Computed values

Calculations on Ba2CaTeO6 [Fm-3m] with r²SCAN yield a maximum oxygen nuclear quadrupole resonance (NQR) frequency of 1.78 MHz. With r²SCAN, we obtain for CaRh4Sb12 [Im-3] a maximum antimony nuclear quadrupole resonance (NQR) frequency of 52.8 MHz. Calculations on MgScInCl6 [P-31c] with r2SCAN+rVV10 yield a maximum chlorine nuclear quadrupole resonance (NQR) frequency of 5.40 MHz. Calculations on K2NpSnO6 [Fm-3m] with r2SCAN+U yield a maximum oxygen nuclear quadrupole resonance (NQR) frequency of 1.45 MHz. With r²SCAN, we obtain for Ba2LaPdO6 [Fm-3m] a maximum oxygen nuclear quadrupole resonance (NQR) frequency of 1.65 MHz. Calculations on Ra2ScNbO6 [Fm-3m] with r²SCAN yield a maximum oxygen nuclear quadrupole resonance (NQR) frequency of 0.196 MHz. Calculations on Ra2PtScO6 [Fm-3m] with r²SCAN yield a maximum oxygen nuclear quadrupole resonance (NQR) frequency of 2.21 MHz. With r²SCAN, we obtain for Eu2ScSbO6 [Fm-3m] a maximum oxygen nuclear quadrupole resonance (NQR) frequency of 1.14 MHz. Calculations on MgTi2MnIr2Al2 [P-4m2] with r²SCAN yield a maximum aluminum nuclear quadrupole resonance (NQR) frequency of 0.336 MHz. With r2SCAN+rVV10, we obtain for Rb2HgPtBr6 [Fm-3m] a maximum bromine nuclear quadrupole resonance (NQR) frequency of 190 MHz. Calculations on Ba2MnZn2As2O2 [I4/mmm] with r²SCAN yield a maximum arsenic nuclear quadrupole resonance (NQR) frequency of 3.81 MHz, an EFG Vzz (O) of 4.89 ×10²¹ V/m², an EFG asymmetry (O) of 0.66, a magnitude of CQ(O) of 3.03 MHz and a maximum oxygen nuclear quadrupole resonance (NQR) frequency of 0.847 MHz. Calculations on Ba2CaPtO6 [Fm-3m] with r²SCAN yield a maximum oxygen nuclear quadrupole resonance (NQR) frequency of 1.70 MHz.